formula; space group; system; functional; result
IrSc2NiO6; P2_1/c; -; r2SCAN+U; "ρ 6.98 g/cm^3; decomposition energy ΔE_d (compound minus competing phases) 102 meV per atom; DOS at E_F 0.07 per eV per atom"
Mn12Ge5; R32; (01-15) surface; r2SCAN; surface energy 1.36 J m-2